RPBE//rev-vdW-DF2 run on chlorine transfer to the surface (Al(CH3)2Cl* → Al(CH3)2* + Cl*) on θ-CuAl2(001) with Al termination and an initial Cu adatom density of 21.9 nm⁻², surface cell area 1.46 nm² (remark: this method puts whole depositions too far uphill; the surface itself rearranges; the layer rearranges into a lower form than its reference; an adsorbed state may be short-lived; it may split as it lands; the layer has a lower arrangement that the search missed; the layer is metastable) finished: energy change of the surface reaction, each species adsorbed on its own = -0.21 eV
optB88-vdW//rev-vdW-DF2 run on the reaction CF3C(O)2CHC(CF3)O* → CHC(CF3)O* + CF3C(O)O* on Ir(211) (remark: not checked against measurements) finished: energy change of the surface reaction, each species adsorbed on its own = -1.33 eV
rev-vdW-DF2//r2SCAN+rVV10 run on pristine Mo(110), reaction Hhfac → C5HF6O2* + H* (by C-H scission; Hhfac = hexafluoroacetylacetone (enol)), 1.12 nm² supercell (remark: not checked against measurements) finished: reaction energy to the adsorbed products relative to the separated reactants (annealed surface) = -3.41 eV
r2SCAN+rVV10//rev-vdW-DF2 run on elementary step Al(CH3)2ClF* → Al(CH3)ClF* + CH3* on IrAl(110) with mixed Al/Ir termination (remark: this method puts whole depositions too far uphill) finished: energy change of the surface reaction, each species adsorbed on its own = -0.56 eV
RPBE//rev-vdW-DF2 run on the reaction HF* → F* + H* on Ru(0001) precovered with 3.9 CO per nm², 1.02 nm² cell (remark: not checked against measurements) finished: energy change of the surface reaction, each species adsorbed on its own = -0.57 eV
rev-vdW-DF2 run on CHC* → C2* + H* on Si-terminated TiSi(210) (b < c < a) (remark: not checked against measurements) finished: energy change of the surface reaction, each species adsorbed on its own = 0.46 eV
RPBE//rev-vdW-DF2 run on loss of one F atom from adsorbed SiH3F to the surface, forming SiH3* and F*, on Si-terminated MoSi2(112) in the tetragonal phase (remark: not checked against measurements) finished: energy change of the surface reaction, each species adsorbed on its own = -1.16 eV
RPBE//rev-vdW-DF2 run on the reaction CNH2* → NH2* + C* on Si-terminated CoSi2(111) (remark: not checked against measurements; the surface itself rearranges) finished: energy change of the surface reaction, each species adsorbed on its own = 0.59 eV
optB88-vdW//rev-vdW-DF2 run on the reaction cyclo[CCHCHCHCHCH]* → cyclo[CCCHCHCHCH]* + H* on Rh(111) (remark: not checked against measurements) finished: energy change of the surface reaction, each species adsorbed on its own = 0.28 eV
RPBE//r2SCAN+rVV10 run on bare W(110), reaction Si(nBu)(OH)3 → C4H11O3Si* + H* (by O-H scission; Si(nBu)(OH)3 = butyltrihydroxysilane), 1.13 nm² cell (remark: not checked against measurements) finished: reaction energy to the adsorbed products relative to the separated reactants (annealed surface) = -1.40 eV
RPBE//rev-vdW-DF2 run on CF2C(O)CHC(CF)O* → CC(O)CHC(CF2)O* + F* on Cu(111) (remark: not checked against measurements) finished: energy change of the surface reaction, each species adsorbed on its own = -0.17 eV
RPBE//rev-vdW-DF2 run on Al(N(CH3)2)3* + TiF4* → Al(N(CH3)2)3F* + TiF3* on the Al-terminated γ-TiAl(110) surface (remark: this method puts whole depositions too far uphill; may include the slab's own magnetism) finished: energy change of the surface reaction, each species adsorbed on its own = 0.67 eV